Simulation summary

## ordered Sr0.5Ca0.5Ta2Si4O14 (space group P1, triclinic)
r²SCAN results
compression modulus: 87 GPa

## lanthanum borate (LaBO3) (space group Pmma, orthorhombic)
r²SCAN results
compression modulus: 112 GPa

## Ge3 Mg1 Se4 (space group R3m, rhombohedral)
r²SCAN+rVV10 results
compression modulus: 48 GPa

## KPrSnSe3 (space group P3m1)
r²SCAN+rVV10 results
compression modulus: 39 GPa

## B2 Be1 O6 Ti1 (space group R-3, rhombohedral)
r²SCAN results
compression modulus: 194 GPa

## Bi1 K1 O12 Sr2 Ti4 (space group Pmm2, orthorhombic)
r²SCAN results
compression modulus: 120 GPa

## Ir2 O12 Sm5 (space group I41/a, tetragonal)
r²SCAN results
compression modulus: 165 GPa

## Ba2 Ce1 O6 Tc1 (space group Fm-3m, cubic)
PBEsol results
compression modulus: 151 GPa

## Pt7 S8 (space group Pmmm, orthorhombic)
r²SCAN+rVV10 results
compression modulus: 119 GPa

## Ti2 V1 W1 (space group F-43m, cubic)
r²SCAN results
compression modulus: 157 GPa

## Al8 C5 Mn2 (space group R-3m, rhombohedral)
r²SCAN results
compression modulus: 119 GPa

## NaSiAsTe (space group Pca21)
r²SCAN results
compression modulus: 27 GPa

## AcCdGa3 (space group I-4m2)
r²SCAN results
compression modulus: 67 GPa

## Co2 Cr1 Rh3 S8 (space group R-3m, rhombohedral)
r²SCAN+rVV10 results
compression modulus: 106 GPa

## Y2WO6 (space group P2/c)
r²SCAN+rVV10 results
compression modulus: 169 GPa

## As1 Cs1 O3 (space group P21/c, monoclinic)
r²SCAN results
compression modulus: 23 GPa

## O6 Ta3 Ti1 (space group R-3, rhombohedral)
r²SCAN+U results
compression modulus: 171 GPa

## TiVN2 (space group R-3m)
r²SCAN results
compression modulus: 271 GPa

## As3 Ga4 Li1 Te2 (space group I-4m2, tetragonal)
r²SCAN+rVV10 results
compression modulus: 52 GPa

## C1 Mo1 N1 Ta1 (space group Pmm2, orthorhombic)
r²SCAN results
compression modulus: 360 GPa

## Al1 Cu1 Ge2 N4 (space group Pc, monoclinic)
r²SCAN+rVV10 results
compression modulus: 201 GPa

## Bi1 O4 Sc1 (space group P2/c, monoclinic)
r²SCAN+rVV10 results
compression modulus: 153 GPa

## ordered Mg0.75Hg0.25Po (space group P-43m, cubic)
r²SCAN+rVV10 results
compression modulus: 34 GPa

## ε-titanium monoxide
r²SCAN+U results
compression modulus: 191 GPa

## Ag3 Na1 Sc3 Se8 Y1 (space group R-3m, rhombohedral)
r²SCAN results
compression modulus: 62 GPa

## WSiO4 (space group Cc)
r²SCAN+U results
compression modulus: 218 GPa

## indium disilicate (In2Si2O7) (space group P41212, tetragonal)
r²SCAN results
compression modulus: 180 GPa

## ordered Ti5Ge0.5Si2.5 (space group I422, tetragonal)
r²SCAN results
compression modulus: 148 GPa

## CuNb3O8 (space group P21/c)
r²SCAN results
compression modulus: 141 GPa

## Al1 Cr1 H2 O4 (space group Pm, monoclinic)
r²SCAN+U results
compression modulus: 181 GPa

## CuVO3 (space group R3c)
r²SCAN+U results
compression modulus: 139 GPa

## C2 Mo3 (space group C2/m, monoclinic)
r²SCAN results
compression modulus: 252 GPa